Formula & Symmetry & Case & Theory & Remark & Result \\
\hline
orthorhombic In2BSbAs2 & #44 & -1% uniaxial strain along [100] & PET-MAD-S 1.6 (machine-learned potential) & - & energy relative to the unstrained cell 0.609 meV/atom; uniaxial stress, positive in tension -0.658 GPa \\
orthorhombic Cd2LaSiN & #63 & - & MS1 & - & volume 20 Å³/atom \\
rhombohedral Mo3S5Se & #146 & on the lattice of Sn3S5Se & sX-LDA & - & calculated smallest direct gap 1.035 eV \\
tetragonal Rh-Cu-Al compound RhCuAl3 & #107 & - & HSE06 & doubtful: it includes the strain energy of another functional's geometry & energy of formation -0.6 eV/atom \\
LaNiSb & P63/mmc & - & PBEsol & - & volume 23 Å³/atom \\
trigonal strontium cadmium hydride (Sr2CdH6) & #164 & - & mBEEF & - & energy of formation -0.3 eV/atom \\
L10 PdAu & P4/mmm & - & PBEsol & doubtful & density of states within about 0.4 eV of the Fermi level 0.948 states/eV per atom \\
ScZnIn2 & P4/mmm & - & MACE-MPA-0 (machine-learned potential) & without LO-TO splitting & top optical phonon 213 cm-1 \\